Calculated properties

gaseous HNCO, name: isocyanic acid by ωB97X-D3(BJ) -> ZPE correction 0.585 eV
gaseous WOBr3, name: tribromooxotungsten by ωB97X-D3(BJ) -> ZPE correction 0.155 eV, ω_min (harmonic) 41 cm-1, harmonic wavenumber of the highest-frequency mode 1088 cm-1
gaseous ZrCl3(Me-amd), name: trichloro(N,N'-dimethylacetamidinato)zirconium by ωB97X-D3(BJ) -> ZPE correction 3.702 eV
gaseous HiPr-fmd⁺, doublet, cation of: N,N'-diisopropylformamidine by ωB97X-D3(BJ) -> ZPE correction 6.207 eV
gaseous BCl(NMe2)⁻, singlet, anion of: chloro(dimethylamido)boron by ωB97X-D3(BJ) -> ZPE correction 2.326 eV
gaseous ZrFCl2⁺, singlet, cation of: dichlorofluorozirconium by ωB97X-D3(BJ) -> ZPE correction 0.130 eV
gaseous AlH2(NCO), name: dihydrido(isocyanato)aluminium by ωB97X-D3(BJ) -> ZPE correction 0.737 eV, ω_min (harmonic) 53 cm-1, harmonic wavenumber of the highest-frequency mode 2382 cm-1
gaseous TeMe⁻, singlet, anion of: methyltellurium by ωB97X-D3(BJ) -> ZPE correction 0.972 eV, ω_min (harmonic) 538 cm-1, harmonic wavenumber of the highest-frequency mode 3134 cm-1
gaseous Nb(NtBu)Cl3⁺, doublet, cation of: (tert-butylimido)trichloroniobium by ωB97X-D3(BJ) -> ZPE correction 3.540 eV
gaseous Sb(vinyl)⁻, doublet, anion of: vinylantimony by ωB97X-D3(BJ) -> ZPE correction 1.096 eV, ω_min (harmonic) 251 cm-1, harmonic wavenumber of the highest-frequency mode 3172 cm-1
gaseous SbCl5, name: antimony pentachloride by ωB97X-D3(BJ) -> ZPE correction 0.185 eV, ω_min (harmonic) 64 cm-1, harmonic wavenumber of the highest-frequency mode 423 cm-1
gaseous OsH3⁺, triplet, cation of: osmium trihydride by ωB97X-D3(BJ) -> ZPE correction 0.507 eV